| crystal | space group | case | functional | result |
|---|---|---|---|---|
| monoclinic LiO (lithium oxide) | C2/m, no. 12 | Mg substitutional on Li (Mg$_{Li}$), dopant: Mg, 6.25% | HSE06 | unit cell dimension a 5.652 angstrom; unit cell dimension b 3.485 angstrom; length of lattice vector c 3.955 angstrom; average bond length at the dopant site (5 nearest neighbors) 2.013 angstrom; ΔV/V (per-atom volumes) 3.212 % |
| cinnabar-type HgSe | - | Ir substitutional on Hg (Ir$_{Hg}$), 1 out of 12 | rev-vdW-DF2 | unit cell dimension a 4.146 angstrom; length of lattice vector c 9.994 angstrom; average bond length at the dopant site (2 nearest neighbors) 2.521 angstrom; ΔV/V (per-atom volumes) -4.755 % |
| orthorhombic KCaCl$_{3}$ (potassium calcium chloride) | Cmcm, no. 63 | Sr substitutional on Ca (Sr$_{Ca}$), 1 out of 6 | r2SCAN | unit cell dimension a 4.090 angstrom; unit cell dimension b 13.50 angstrom; length of lattice vector c 10.20 angstrom; average bond length at the dopant site (6 nearest neighbors) 2.866 angstrom; ΔV/V (per-atom volumes) 1.883 % |
| monoclinic Ta-W-Mo compound Ta$_{4}$W$_{4}$Mo$_{3}$ | C2/m, no. 12 | - | r2SCAN | unit cell dimension a 28.70 angstrom; unit cell dimension b 4.516 angstrom; length of lattice vector c 2.798 angstrom; mass per unit volume 16.03 g/cm³; average nearest-neighbor distance ⟨d$_{NN}$⟩ 2.745 angstrom; interaxial angle β in the conventional cell 93.35 deg |